{"formula": "BaCrS2", "sg": "P4/nmm", "case": "Fe substituting for Cr, 1 in 8", "xc": "SCAN+rVV10", "remark": "doubtful: it includes the strain energy of another functional's geometry", "substitution energy [eV]": 0.59}
{"formula": "Pd2Si", "sg": "P31m", "case": "W substituting for Pd (4-fold site), 1 in 18", "xc": "HSE", "substitution energy [eV]": 3.54}
{"formula": "Ga7BAs4Sb4", "sg": "Amm2", "case": "selenium incorporated on the arsenic sublattice (Se(As)) (site 1 of 3), 1 in 8", "xc": "r²SCAN", "remark": "doubtful", "substitution energy [eV]": 0.43}
{"formula": "Fe2Si", "sg": "P-3m1", "case": "Ti substituting for Fe (next to 2 Fe and 6 Si), 1 in 24", "xc": "PET-OMat-S (machine-learned potential)", "substitution energy [eV]": 0.44}
{"formula": "SrZn4Si3", "sg": "P4/mmm", "case": "barium incorporated on the strontium sublattice (Ba(Sr)), 1 in 4", "xc": "r2SCAN+SOC", "substitution energy [eV]": 0.04}
{"formula": "Sr4SiGe3", "sg": "Pmm2", "case": "Al substituting for Ge (site 1 of 3), 1 in 12", "xc": "rev-vdW-DF2", "remark": "doubtful: it includes the strain energy of another functional's geometry", "substitution energy [eV]": 0.65}
{"formula": "Bi2Sb2S3", "sg": "R-3m", "case": "lead incorporated on the antimony sublattice (Pb(Sb)), 1 in 8", "xc": "PET-OMAD-S+D3(BJ) (machine-learned potential)", "substitution energy [eV]": 0.37}
{"formula": "Si3C2Ge", "sg": "P1", "case": "phosphorus incorporated on the silicon sublattice (P(Si)) (site 1 of 6), 1 in 12", "xc": "GGA-PBEsol", "substitution energy [eV]": 1.26}
{"formula": "WAlO4", "sg": "Cmmm", "case": "potassium incorporated on the tungsten sublattice (K(W)), 1 in 4", "xc": "vdW-DF-C09", "remark": "doubtful: it includes the strain energy of another functional's geometry", "substitution energy [eV]": 4.58}
{"formula": "BaW2O6", "sg": "C2/m", "case": "vanadium incorporated on the tungsten sublattice, 1 in 8", "xc": "GGA-PBEsol", "substitution energy [eV]": -0.19}
{"formula": "Ti3Mo3Al2", "sg": "R32", "case": "lead incorporated on the molybdenum sublattice (Pb(Mo)), 1 in 12", "xc": "PET-OMAD-S (machine-learned potential)", "substitution energy [eV]": 1.22}
{"formula": "In2GaAs3", "sg": "R3", "case": "iron incorporated on the gallium sublattice (Fe(Ga)) (site 1 of 2), 1 in 4", "xc": "SevenNet-l3i5 (machine-learned potential)", "substitution energy [eV]": 1.44}
{"formula": "Pb5Sn2Se7", "sg": "P-1", "case": "Bi substituting for Sn, 1 in 4", "xc": "r²SCAN", "remark": "doubtful: it includes the strain energy of another functional's geometry", "substitution energy [eV]": 0.59}
{"formula": "CdZn3SeTe3", "sg": "R3m", "case": "bismuth incorporated on the tellurium sublattice (Bi(Te)) (site 3 of 3), 1 in 12", "xc": "DFT-LDA", "remark": "doubtful: it includes the strain energy of another functional's geometry", "substitution energy [eV]": 1.80}
{"formula": "RbK3Au2P2", "sg": "Pm", "case": "Ba substituting for K (site 2 of 3), 1 in 12", "xc": "GGA-PBEsol", "remark": "doubtful", "substitution energy [eV]": -0.20}
{"formula": "YPt3As", "sg": "I4mm", "case": "nickel incorporated on the platinum sublattice (Ni(Pt)) (8-fold site), 1 in 15", "xc": "PET-OMat-S (machine-learned potential)", "substitution energy [eV]": 0.21}